Calculated properties

| Compound | Symmetry | System | Functional | Result |
|---|---|---|---|---|
| zinc-blende AlP | F-43m | interstitial Co | hybrid DFT (HSE06) | closest cobalt–phosphorus distance, charge state +2 2.36 Å; closest cobalt–aluminum distance, charge state +1 2.49 Å; closest cobalt–phosphorus distance, charge state 0 2.34 Å |
| gallium phosphide (GaP) | - | Co incorporated on the Ga sublattice | DFT (r2SCAN) | closest cobalt–phosphorus distance, charge state -2 2.23 Å; off-centre displacement of the Co atom at charge -2 0.11 Å |